Calculated properties

PBEsol on HSE06 geometries predicts that substitutional lanthanum on the aluminum site neighboring an oxygen self-interstitial (La_Al–O_i) in alpha-Al2O3 [#167] (charge +1, spin 1/2, about C1 symmetry, nucleus: O with 3 Al at 1.84 to 1.95 Å and 1 La at 2.52 Å, 3.34 Å from the atom with the most spin) has an isotropic ¹⁷O hyperfine coupling a of -13.8 MHz, an axial ¹⁷O hyperfine coupling b (A∥ = a + 2b) of -13.2 MHz, a quadrupole coupling eQVzz/h of ¹⁷O of 2.13 MHz and a net spin on the atom (in its Voronoi cell) of 0.082 electrons.

r2SCAN-D4//ωB97X-D3(BJ) predicts that the gas-phase dissociative electron attachment e⁻ + Hf(iPr)(NMe2)3 → Hf(NMe2)3⁻ + iPr (remark: not checked against measurements) has a thermochemical threshold energy at 0 K of 2.67 eV.

GGA-PBEsol gives LiIr3 [#44] (remark: not checked against measurements) a product ρλ of resistivity and mean free path (constant mean free path, along a) of 5.51 ×10⁻¹⁶ Ω m², a product ρλ of resistivity and mean free path (constant mean free path, along b) of 10.7 ×10⁻¹⁶ Ω m², a product ρλ of resistivity and mean free path (constant mean free path, along c) of 8.54 ×10⁻¹⁶ Ω m² and a product ρλ of resistivity and mean free path (constant mean free path, averaged over directions) of 7.65 ×10⁻¹⁶ Ω m².

GGA-PBEsol gives a cluster of 5 Zn atoms on the clean β-Mo2N(001) surface (lowest-energy non-flat-lying structure) a shortest Zn-Zn distance within the cluster of 2.52 Å, a shortest distance to a surface N atom of 2.11 Å, a net Bader charge on the cluster of -0.08 e, a net Hirshfeld spin moment on the cluster of 0.0 μB and an adhesion energy against the free cluster frozen in this shape (positive if bound) of 6.50 eV.

optB88-vdW on rev-vdW-DF2 geometries gives an ordered monolayer of the sulfonic acid C12H26O3S (R-SO3H → RSO3* + ½ H2, R = dodecyl) on clean Au(111) (packing density 3.43 molecules/nm², 1 per supercell) (remark: not checked against measurements; noisy by about 0.05 eV; without the herringbone reconstruction) a work function of the uncoated surface of 5.48 eV.

HSE06-D3(BJ)//r2SCAN+rVV10 gives the reaction Sn(OH)3* + F* → Sn vacancy + SnF(OH)3(g) at a top Sn atom (originally bonded to 6 F) on SnF4(001) (1.65 nm² cell) (remark: not checked against measurements) a desorption energy of the etch product of 5.03 eV.

B3LYP-D4/C-PCM gives the first intermediate in the aqueous cleavage of the W-O bond of WO2(OH)-OWO2OH (a cluster model of WO3) by oxalic acid (3 further explicit waters, etchant at 1 mol/L, a path on which the metal first binds the new group; at this point: with the bond whole and a new group other than water on the metal) a W-O distance (bond to the leaving group) of 1.952 Å.

r2SCAN meta-GGA gives interstitial H near the interface of SiO2 on Si(110) (1.3 Å into the amorphous SiO2 from interface 1, bonded to 2 Si at charge +1, bonded to 1 Si at charge -1) (remark: one site in one model; a metastable level in HSE06; its rebonding leaves an atom further out short of a bond; its depth differs with its charge; the same calculation in HSE06 missed its lab check) a transition level above valence band of Si (+1/0) of 0.68 eV.

r2SCAN meta-GGA predicts that substitutional gallium on the silicon site neighboring substitutional oxygen on the carbon site (GaSi–OC) in 4H-SiC [#186] (4H polytype, charge +1, on the Si site with 4 C at 1.89 to 1.90 Å and the C site with 4 Si at 1.88 to 1.90 Å, atom: C with 3 Si at 1.85 to 1.88 Å and 1 Ga at 1.94 Å, 1.9 Å from the defect) has a Bader charge of C (ground state) of -2.51 e and a change in the Bader charge of C (from the perfect crystal) of 0.26 e.

DD-RSH-CAM gives substitutional gold on the calcium site (AuCa) in CaF2 [#225] (remark: spin-orbit coupling matters here, and is left out; less sure for a partly filled d or f shell; the host's gap may be too wide; this method missed its lab check) a transition level above valence band (-3/-4) of 12.98 eV and a transition level below conduction band (-3/-4) of 0.37 eV.

rev-vdW-DF2 predicts that the reaction H2O2* → OOH* + H* on Mo(110) precovered with 2.3 acac per nm² (1.75 nm² cell, acac: acetylacetonate) (remark: this method missed its lab check on clean surfaces' barriers; the layer has a lower arrangement that the search missed; only an estimate, as no saddle converged; a reactant or product has no intact minimum) has an energy of the transition state relative to the gas-phase reactant of -0.36 eV.

r2SCAN meta-GGA gives an O atom (bonded to 3 Ga; 3.10 Å from the defect) at an O vacancy holding two H (charge +2; as one H on metal and a hydroxyl; the missing O was bonded to 1 In and 2 Ga; nearest metals Ga at 1.8 Å, In at 2.2 Å, Ga at 2.5 Å, Ga at 3.4 Å and Ga at 3.8 Å) in a-In–Ga–Zn–O with cation ratio In:Ga:Zn = 2:3:1 (remark: not checked against measurements; a learned potential made the glass; without the cell's charged background, about 0.2 eV higher per unit of positive charge; with the core hole its sign may differ) an initial-state O 1s binding-energy shift (relative to its element's mean in the defect-free film) of -0.01 eV and an initial-state O 1s binding-energy shift (relative to the same atom without the defect) of 0.01 eV.

r2SCAN+rVV10 gives a Pca2_1 ZrO2 (101) slab in vacuum (8 cation layers) (polar c axis, 1×2 supercell, 3 OH⁻ adsorbed on the positive surface and as many H⁺ on the negative surface per 74 Å² cell) (remark: not checked against measurements; the bare film is only metastable; sensitive to the arrangement of H) a change in ionisation energy from the bare film (from the bulk band edge, mean of both faces) of -0.78 eV.

PBE0-D3(BJ)//ωB97X-D3(BJ) predicts that the gas-phase dissociation TiCl3(dmae) → TiCl3 + dmae (dmae: 2-dimethylaminoethoxo) (remark: not checked against measurements) has a bond dissociation energy at 0 K of 4.18 eV.

transition-state theory on r2SCAN+rVV10 predicts that the reaction Ta-N + NH3 → Ta-NH2 + H-N of one molecule with one Ta-N bond in Ta3N5 glass (attack on the Ta of an TaN5 unit at one 1.97 Å bond chosen for a low saddle point, leaving N shared by 3 Ta at 100° and 135° to that bond) (remark: not checked against measurements; a learned potential made the glass; other bonds change too; may be several orders of magnitude too high; the search is unsure in glasses with a metal; includes the molecule's move from another atom, where it may react more easily; the attacked bond doesn't fully break; no tunnelling or back reaction) has a log10 of the rate constant in s⁻¹ (once the molecule is beside the bond, 25 °C) of 6.3.

GGA-PBEsol predicts that the band of the Sn-O stretch of O bonded to Hf and two Sn (mixed with the skeletal bend at Hf bonded to three Cl and three O; skeletal bend at Sn bonded to six O; one mode per cell) at the reacting site after the step HfCl4 → HfCl3* + Cl* on bare (110) surface of rutile SnO2 (cell area 1.3 nm²) (remark: not checked against measurements; the product may have lower forms; less sure, as it couples to atoms that were held; rough, from few k-points) has an infrared intensity (per cell, summed over both in-plane directions) of 8.1 km/mol.

ωB97M-V/SMD//B3LYP-D4 predicts that the intermediate in the aqueous cleavage of the Si-O bond of SiH(GeH3)2-OH (a cluster model of SiGe) by HF (3 further explicit waters, etchant at 1 mol/L, associative path; at this point: adduct) has a Si-O Wiberg bond order (bond to the leaving group) of 0.64, an intrinsic atomic orbital charge on the central Si of 1.00 e, an intrinsic atomic orbital charge on the leaving O of -0.84 e and a Si-F Wiberg bond order (new bond) of 0.38.

RPBE ΔSCF on r2SCAN+rVV10 geometries predicts that a C atom (bonded to 3 H and Al, and to Ta of the surface) of intact adsorbed AlMe2Cl on uncovered, distorted (100) face of TaN in its cubic phase (coverage = 0.65/nm2) (remark: not checked against measurements; the thin slab distorts; the surface is metastable, as it has a lower form; the slab is probably too thin, so it may be 0.4 eV off) has a core-level C 1s binding-energy shift (relative to C bonded to 3 H and Al in gaseous AlMe2Cl, after adding the adsorbate-free surface's work function) of -2.07 eV.

r2SCAN on HSE06 geometries gives substitutional aluminum on the germanium site neighboring substitutional silicon on the germanium site (AlGe–SiGe) in quartz-type GeO2 (charge +1, spin 1, about C1 symmetry, nucleus: O with 1 Si at 1.60 Å and 1 Ge at 1.76 Å, 5.33 Å from the atom with the most spin) (remark: in a test radical the isotropic part was over 25% off the all-electron value) an isotropic ¹⁷O hyperfine coupling a of -3.95 MHz and an axial ¹⁷O hyperfine coupling b (A∥ = a + 2b) of -7.73 MHz.

r2SCAN+rVV10 gives the etch step Cl2(g) → Cl (on 1 O and 1 Zn) + Cl (on 2 Zn), with the surface's Zn-O formed, and Zn-O parted (Cl2 breaking its Cl-Cl bond) on bare (10-10)-oriented wurtzite ZnO surface (1.34 nm² surface cell) (remark: not checked against measurements; a lower path may exist) an activation barrier (from the adsorbed state) of 0.13 eV, a transition-state energy (relative to the separated reactants) of -0.73 eV and a reverse barrier of 0.69 eV.

TASK on r2SCAN geometries predicts that Pmc2₁ MgZnO2 with an Ge-for-Mg substitution level of 3.12% (6.6×10²⁰ cm⁻³) (non-SOC calculation, ordered alloy host at its undoped r2SCAN lattice constants, periodic neutral impurity array) (remark: not checked against measurements) has a shift of the valence band edge on doping (aligned at the host's cores) of -0.028 eV, a spectral weight kept by the valence band edge of 84 %, a share of the valence band edge on Ge of 0.0 %, a shift of the conduction band edge on doping (aligned at the host's cores) of 0.149 eV, a spectral weight kept by the conduction band edge of 89 % and a share of the conduction band edge on Ge of 3.9 %.

HSE06 hybrid DFT gives an O vacancy near the amorphous-Al2O3/bixbyite-In2O3(001) interface (bixbyite In2O3, d = 4.8 Å from interface 2, 4 In neighbours) (remark: one site in one model; shallow levels aren't counted) a stable charge with the Fermi level at the VBM of bixbyite In2O3 of 2 e and a stable charge with the Fermi level at the CBM of bixbyite In2O3 of 0.00 e.

HISS gives substitutional scandium on the aluminum site neighboring an aluminum vacancy (ScAl–VAl) in AlN (spin-polarized, total moment 2 μB at charge state -1 and 1 μB at charge state -2) (remark: such values missed their lab check) a relaxation energy (charge -1, from the geometry of charge -2) of 0.89 eV, a Huang Rhys factor (charge -1, from the geometry of charge -2) of 14, an effective phonon energy (charge -1, along the -1/-2 configuration coordinate) of 58 meV, a relaxation energy (charge -2, from the geometry of charge -1) of 0.91 eV, a Huang Rhys factor (charge -2, from the geometry of charge -1) of 13 and an effective phonon energy (charge -2, along the -1/-2 configuration coordinate) of 61 meV.

r2SCAN ΔSCF on r2SCAN+rVV10 geometries predicts that a Cl atom (bonded to Hf; one of 4 alike) of intact adsorbed HfCl4 on Ge(100)-2×1 surface saturated with H–Ge–Ge–OH dimers, all oriented the same way within a row (coverage = 0.78/nm2) (remark: its lab check passed, but had no case like this; at best metastable, as a reacted form is lower) has a core-level Cl 2p3/2 binding energy (from the vacuum level of the adsorbate-free surface, calibrated to one measured line) of 203.03 eV.

optB86b-vdW on r2SCAN geometries predicts that Bi solute in W [#229] (remark: the same calculation in r2SCAN missed its lab check on differences between solutes) has an equilibrium activation energy of diffusion by vacancies, from its most stable site of 4.42 eV.

harmonic transition-state theory on RPBE//rev-vdW-DF2 predicts that SiI2OCH3(ads) → SiIOCH3(ads) + I(ads) on HfSi(210) (Si termination, b < c < a setting) has a log10 of the forward rate constant in s⁻¹ (200 °C) of 13.0, a log10 of the forward rate constant in s⁻¹ (300 °C) of 13.1, a log10 of the forward rate constant in s⁻¹ (400 °C) of 13.1 and a log10 of the backward rate constant in s⁻¹ (300 °C, per site at unit coverages) of 11.1.

optB88-vdW//rev-vdW-DF2 predicts that the reaction CH3CH2CH2* → CH3CH2CH* + H* on Mo/Si-terminated tetragonal MoSi2(110) (remark: the same calculation in rev-vdW-DF2 missed its lab check) has an activation barrier from the adsorbed reactant of 0.69 eV.

r2SCAN meta-GGA gives substitutional carbon on the silicon site neighboring substitutional carbon on the silicon site (CSi–CSi) in beta-Si3N4 [#176] (total spin moment of 1 μB in the -1 charge state and 0 μB in the -2 charge state, with a metastable structure in the -1 charge state) (remark: one charge is never the lowest (negative U); from an extrapolated curve; such barriers missed their lab check, and real ones can be far lower) a Marcus capture barrier (hole capture at charge -2) of 0.09 eV.

rev-vdW-DF2 predicts that a single B adatom on uncoated NiAl(110) (remark: the same calculation in r2SCAN+rVV10 missed its lab check on barriers) has a hopping diffusion barrier in the easiest direction of 1.423 eV.

r2SCAN+rVV10 gives polar o-Hf0.5Zr0.5O2 co-doped on the cation sublattice with Y (6.25%) and Ta (6.25%) (polar-phase (001) in-plane lattice, ε∥ = -2%, this phase in its lowest-energy epitaxial orientation, single quasirandom Hf14Zr14Y2Ta2O64 supercell) (remark: not checked against measurements) a shortest edge of the pseudocubic cell of 4.949 Å, a middle edge of the pseudocubic cell of 5.150 Å and a longest edge of the pseudocubic cell of 5.274 Å.

GGA-PBEsol gives P21/c ZrO2 with 6.25% of the cations replaced by K, charge-balanced by O vacancies at 4.69% site concentration (fully relaxed, single Zr30K2O61 SQS) (remark: not checked against measurements; a more distorted form of the stress-free polar phase is lower) an energy relative to the polar Pca21 phase of -35.2 meV per formula unit.

ωB97M-V//ωB97X-D3(BJ) predicts that the pre-reaction complex of the gas-phase ligand exchange WH(O)2Cl + BH3 → WH2(O)2 + BH2Cl (singlet state) (remark: not checked against measurements) has an enthalpy at 298 K relative to the separated reactants of -124.7 kJ/mol.